Computed values

With transition-state theory on RPBE//r2SCAN+rVV10, we obtain for the etch step (*Si)2(*SiF)Si• + CH2F2(g) → (*Si)2(*SiF)SiF + CH2F(g) (the dangling bond taking F from CH2F2) on fluorine-passivated Si(100)-2×1 surface with one fluorine atom on each dimer atom (1.18 nm² cell) (remark: r2SCAN+rVV10 missed its lab check on barriers; semilocal DFT tends to lower or remove radicals' barriers) a log₁₀ of the barrier-crossing rate (s⁻¹ per free site) from the gas phase at 25 °C and 1 Torr of -12.7, a log₁₀ of the barrier-crossing rate (s⁻¹ per free site) from the gas phase at 250 °C and 1 Torr of -6.1 and a log₁₀ of the barrier-crossing rate (s⁻¹ per free site) from the gas phase at 600 °C and 1 Torr of -2.3.

With transition-state theory on r2SCAN+rVV10, we obtain for the etch step (*O)3SiCl + HF(g) → (*O)3SiF + HCl(g) (HF replacing Cl) on α-cristobalite SiO2(101) with 4.9 single silanols per nm² (1.63 nm² cell) (remark: this method missed its lab check on barriers; a higher saddle may lie on the way) a log₁₀ of the barrier-crossing rate (s⁻¹ per free site) from the gas phase at 250 °C and 1 Torr of -7.8, a log₁₀ of the barrier-crossing rate (s⁻¹ per free site) from the gas phase at 600 °C and 1 Torr of -3.6, a base-10 logarithm of the first-order rate constant in s⁻¹ for reaction of the adsorbed reactant at 25 °C of -16.8, a base-10 logarithm of the first-order rate constant in s⁻¹ for reaction of the adsorbed reactant at 250 °C of -4.0 and a base-10 logarithm of the first-order rate constant in s⁻¹ for reaction of the adsorbed reactant at 600 °C of 2.7.